Relaxed structures from a DFT study of Ga on Si's site next to Mg on Si's site in SiC (P63mc)

They can include metastable forms and reference structures, such as a clean host or a free molecule. Learned potentials proposed many of the starting structures, and made any amorphous part.

A periodic cell (C200GaMgSi198, charge -2, net moment 1 μB), relaxed in r2SCAN:
400
Lattice="15.3893 0 0 -7.6947 13.3275 0 0 0 20.1545" pbc="T T T"
Si -0.001 0 -0.001
Si 3.077 0 -0.001
Si 6.155 -0.001 0.004
Si 9.233 -0.001 0.004
Si 12.311 0 -0.001
Si -1.539 2.666 -0.001
Si 1.538 2.666 -0.001
Si 4.617 2.666 0.002
Si 7.694 2.664 0.003
Si 10.771 2.666 0.002
Si -3.078 5.331 0.002
Si -0.001 5.331 -0.001
Si 3.076 5.331 0.002
Si 6.155 5.331 0.001
Si 9.233 5.331 0.001
Si -4.617 7.996 0
Si -1.539 7.996 0
Si 1.538 7.996 0
Si 4.616 7.996 0
Si 7.694 7.996 -0.002
Si -6.156 10.661 -0.002
Si -3.078 10.661 0
Si -0.001 10.661 0.002
Si 3.077 10.661 0
Si 6.155 10.661 -0.002
C -0.001 0.001 1.887
C 3.077 0 1.887
C 6.155 0.001 1.891
C 9.234 0.001 1.891
C 12.312 0 1.887
C -1.539 2.666 1.887
C 1.538 2.666 1.887
C 4.616 2.666 1.89
C 7.694 2.666 1.89
C 10.772 2.666 1.89
C -3.077 5.332 1.889
C -0.001 5.332 1.888
C 3.076 5.332 1.889
C 6.155 5.332 1.889
C 9.233 5.332 1.889
C -4.617 7.999 1.888
C -1.539 7.998 1.889
C 1.538 7.998 1.889
C 4.616 7.999 1.888
C 7.694 7.999 1.885
C -6.156 10.663 1.886
C -3.078 10.663 1.888
C -0.001 10.663 1.89
C 3.077 10.663 1.888
C 6.155 10.663 1.886
Si -0.001 1.778 2.52
Si 3.077 1.777 2.52
Si 6.157 1.779 2.527
Si 9.231 1.779 2.527
Si 12.312 1.777 2.52
Si -1.539 4.443 2.521
Si 1.538 4.443 2.521
Si 4.616 4.444 2.522
Si 7.694 4.442 2.526
Si 10.772 4.444 2.522
Si -3.079 7.109 2.521
Si -0.001 7.109 2.521
Si 3.078 7.109 2.521
Si 6.156 7.11 2.519
Si 9.233 7.11 2.519
Si -4.618 9.775 2.52
Si -1.54 9.775 2.522
Si 1.538 9.775 2.522
Si 4.616 9.775 2.52
Si 7.694 9.775 2.519
Si -6.156 12.44 2.52
Si -3.079 12.44 2.521
Si -0.001 12.44 2.524
Si 3.078 12.44 2.521
Si 6.155 12.44 2.52
C -0.001 1.778 4.412
C 3.075 1.777 4.409
C 6.157 1.78 4.418
C 9.232 1.78 4.418
C 12.314 1.777 4.409
C -1.539 4.443 4.413
C 1.538 4.443 4.413
C 4.616 4.445 4.412
C 7.694 4.444 4.416
C 10.773 4.445 4.412
C -3.078 7.11 4.414
C -0.001 7.11 4.414
C 3.077 7.11 4.414
C 6.155 7.114 4.408
C 9.233 7.114 4.408
C -4.618 9.778 4.411
C -1.539 9.776 4.415
C 1.538 9.776 4.415
C 4.616 9.778 4.411
C 7.694 9.777 4.412
C -6.157 12.441 4.413
C -3.08 12.441 4.411
C -0.001 12.441 4.415
C 3.079 12.441 4.411
C 6.156 12.441 4.413
Si -0.001 0.002 5.04
Si 3.077 0.003 5.041
Si 6.153 0.004 5.044
Si 9.235 0.004 5.044
Si 12.311 0.003 5.041
Si -1.54 2.666 5.04
Si 1.539 2.666 5.04
Si 4.614 2.666 5.041
Si 10.774 2.666 5.041
Si -0.001 5.331 5.04
Si 3.078 5.331 5.041
Si 6.156 5.337 5.041
Si 9.232 5.337 5.041
Si 12.31 5.331 5.041
Si -4.619 8.001 5.037
Si -1.54 7.999 5.041
Si 1.539 7.999 5.041
Si 4.618 8.001 5.037
Si 7.694 7.999 5.039
Si -6.156 10.665 5.039
Si -3.079 10.666 5.04
Si -0.001 10.667 5.044
Si 3.078 10.666 5.04
Si 6.155 10.665 5.039
Si 7.694 2.67 5.069
C -0.001 0.002 6.926
C 3.075 0.002 6.926
C 6.149 0 6.919
C 9.239 0 6.919
C 12.313 0.002 6.926
C -1.537 2.667 6.924
C 1.536 2.667 6.924
C 4.606 2.664 6.913
C 10.782 2.664 6.913
C -3.076 5.332 6.924
C -0.001 5.333 6.926
C 3.075 5.332 6.924
C 6.153 5.348 6.911
C 9.235 5.348 6.911
C -4.616 8.006 6.919
C -1.539 8 6.926
C 1.538 8 6.926
C 4.615 8.006 6.919
C 7.694 8.003 6.923
C -6.157 10.666 6.925
C -3.08 10.665 6.924
C -0.001 10.666 6.929
C 3.079 10.665 6.924
C 6.155 10.666 6.925
C 7.694 2.673 6.955
Si 1.539 0.891 7.56
Si 4.619 0.895 7.56
Si 7.694 0.876 7.586
Si 10.769 0.895 7.56
Si 13.849 0.891 7.56
Si -0.001 3.554 7.56
Si 3.077 3.553 7.565
Si 6.13 3.575 7.582
Si 9.258 3.575 7.582
Si 12.311 3.553 7.565
Si -1.54 6.221 7.559
Si 1.539 6.221 7.559
Si 4.614 6.229 7.558
Si 7.694 6.219 7.56
Si 10.774 6.229 7.558
Si -3.08 8.89 7.558
Si -0.001 8.89 7.56
Si 3.078 8.89 7.558
Si 6.155 8.887 7.558
Si 9.233 8.887 7.558
Si -4.617 11.554 7.559
Si -1.542 11.557 7.565
Si 1.541 11.557 7.565
Si 4.616 11.554 7.559
Si 7.694 11.553 7.559
C 7.694 0.707 9.414
C 5.978 3.664 9.393
C 9.41 3.663 9.393
C 7.694 6.223 9.448
C 4.584 6.267 9.437
C 10.804 6.267 9.437
C 1.535 0.888 9.454
C 4.615 0.892 9.452
C 10.773 0.892 9.452
C 13.853 0.888 9.454
C -0.001 3.556 9.453
C 3.038 3.553 9.457
C 12.351 3.553 9.457
C -1.533 6.225 9.451
C 1.532 6.225 9.451
C -3.075 8.893 9.45
C -0.001 8.886 9.452
C 3.074 8.893 9.45
C 6.154 8.891 9.452
C 9.234 8.891 9.452
C -1.559 11.525 9.456
C 1.558 11.525 9.456
C -4.62 11.552 9.454
C 4.619 11.552 9.454
C 7.694 11.552 9.453
Mg 7.694 2.706 10.029
Si -0.001 0 10.076
Si 3.083 0.006 10.074
Si 12.305 0.006 10.074
Si -1.529 2.669 10.077
Si 1.528 2.669 10.077
Si 4.609 2.692 10.062
Si 10.779 2.692 10.062
Si -3.075 5.336 10.069
Si -0.001 5.333 10.074
Si 3.074 5.336 10.069
Si 6.114 5.346 10.058
Si 9.275 5.346 10.058
Si -4.607 8.01 10.074
Si -1.539 8 10.072
Si 1.538 8 10.072
Si 4.606 8.01 10.074
Si 7.694 7.988 10.074
Si -6.157 10.663 10.076
Si -3.082 10.657 10.076
Si -0.001 10.665 10.071
Si 3.081 10.657 10.076
Si 6.156 10.663 10.076
Si -1.531 13.313 10.068
Si 1.53 13.313 10.068
C 6.058 5.388 11.921
C 9.33 5.388 11.921
C -0.001 -0.001 11.967
C -1.534 2.663 11.969
C 1.533 2.663 11.969
C 4.61 2.663 11.967
C 10.778 2.663 11.967
C -3.059 5.331 11.964
C -0.001 5.331 11.965
C 3.057 5.331 11.964
C -4.606 8.017 11.966
C -1.537 7.998 11.964
C 1.536 7.998 11.964
C 4.605 8.017 11.966
C 7.694 7.995 11.965
C -6.157 10.663 11.967
C -3.083 10.658 11.969
C -0.001 10.659 11.966
C 3.081 10.658 11.969
C 6.156 10.663 11.967
C -4.621 13.326 11.968
C -1.556 13.298 11.969
C 1.555 13.298 11.969
C 4.619 13.326 11.968
C 7.694 2.543 12.188
Si 6.128 1.738 12.613
Si 9.261 1.738 12.613
Si -0.001 1.776 12.597
Si 3.078 1.78 12.592
Si 12.31 1.78 12.592
Si -1.536 4.443 12.591
Si 1.535 4.443 12.591
Si 4.614 4.453 12.58
Ga 7.694 4.472 12.568
Si 10.775 4.453 12.58
Si -3.078 7.107 12.589
Si -0.001 7.108 12.591
Si 3.077 7.107 12.589
Si 6.139 7.104 12.579
Si 9.249 7.104 12.579
Si -4.616 9.775 12.596
Si -1.54 9.774 12.592
Si 1.539 9.774 12.592
Si 4.614 9.775 12.596
Si 7.694 9.766 12.592
Si -6.157 12.438 12.594
Si -3.083 12.428 12.594
Si -0.001 12.438 12.593
Si 3.082 12.428 12.594
Si 6.156 12.438 12.594
C -0.001 1.774 14.495
C 3.073 1.774 14.494
C 6.139 1.762 14.523
C 9.249 1.762 14.523
C 12.316 1.774 14.494
C -1.538 4.441 14.493
C 1.537 4.441 14.493
C 4.615 4.441 14.492
C 10.773 4.441 14.492
C -3.078 7.107 14.491
C -0.001 7.107 14.491
C 3.077 7.107 14.491
C 6.154 7.104 14.489
C 9.234 7.104 14.489
C -4.619 9.771 14.495
C -1.54 9.772 14.493
C 1.539 9.772 14.493
C 4.618 9.771 14.495
C 7.694 9.771 14.492
C -6.157 12.437 14.493
C -3.083 12.432 14.496
C -0.001 12.437 14.497
C 3.082 12.432 14.496
C 6.156 12.437 14.493
C 7.694 4.436 14.603
Si -1.539 2.664 15.113
Si 1.538 2.664 15.113
Si 4.611 2.666 15.117
Si 7.694 2.662 15.119
Si 10.777 2.666 15.117
Si -0.001 5.329 15.112
Si 3.081 5.328 15.11
Si 6.159 5.324 15.121
Si 9.229 5.324 15.121
Si 12.307 5.328 15.11
Si -1.541 7.994 15.111
Si 1.54 7.994 15.111
Si 4.621 7.99 15.11
Si 7.694 7.987 15.105
Si 10.768 7.99 15.11
Si -3.081 10.658 15.114
Si -0.001 10.661 15.113
Si 3.08 10.658 15.114
Si 6.157 10.658 15.112
Si 9.232 10.658 15.112
Si -4.618 13.326 15.113
Si -1.544 13.32 15.122
Si 1.543 13.32 15.122
Si 4.617 13.326 15.113
Si 7.694 13.325 15.113
C -1.539 2.665 17.006
C 1.538 2.665 17.006
C 4.613 2.665 17.011
C 7.694 2.652 17.021
C 10.775 2.665 17.011
C -3.077 5.331 17.006
C -0.001 5.331 17.005
C 3.076 5.331 17.006
C 6.147 5.333 17.02
C 9.241 5.333 17.02
C -4.616 7.995 17.005
C -1.539 7.995 17.004
C 1.538 7.995 17.004
C 4.615 7.995 17.005
C 7.694 7.993 17.003
C -3.078 10.659 17.007
C -0.001 10.659 17.007
C 3.077 10.659 17.007
C 6.156 10.66 17.005
C 9.233 10.66 17.005
C -7.695 13.326 17.006
C -4.618 13.326 17.006
C -1.54 13.32 17.014
C 1.539 13.32 17.014
C 4.617 13.326 17.006
Si 1.539 0.888 17.634
Si 4.617 0.888 17.636
Si 7.694 0.883 17.643
Si 10.772 0.888 17.636
Si 13.85 0.888 17.634
Si -0.001 3.554 17.634
Si 3.077 3.554 17.636
Si 6.157 3.552 17.637
Si 9.231 3.552 17.637
Si 12.311 3.554 17.636
Si -1.54 6.218 17.633
Si 1.539 6.218 17.633
Si 4.615 6.218 17.64
Si 7.694 6.216 17.635
Si 10.774 6.218 17.64
Si -3.079 8.883 17.634
Si -0.001 8.883 17.634
Si 3.078 8.883 17.634
Si 6.156 8.881 17.631
Si 9.232 8.881 17.631
Si -4.618 11.549 17.634
Si -1.54 11.547 17.638
Si 1.539 11.547 17.638
Si 4.616 11.549 17.634
Si 7.694 11.549 17.633
C 1.538 0.888 19.531
C 4.616 0.888 19.533
C 7.694 0.884 19.539
C 10.772 0.888 19.533
C 13.85 0.888 19.531
C -0.001 3.554 19.53
C 3.077 3.554 19.533
C 6.155 3.553 19.536
C 9.233 3.553 19.536
C 12.312 3.554 19.533
C -1.539 6.22 19.531
C 1.538 6.22 19.531
C 4.613 6.22 19.536
C 7.694 6.22 19.534
C 10.775 6.22 19.536
C -3.078 8.884 19.531
C -0.001 8.884 19.531
C 3.077 8.884 19.531
C 6.155 8.884 19.529
C 9.233 8.884 19.529
C -4.617 11.55 19.53
C -1.539 11.548 19.534
C 1.538 11.548 19.534
C 4.616 11.55 19.53
C 7.694 11.55 19.53
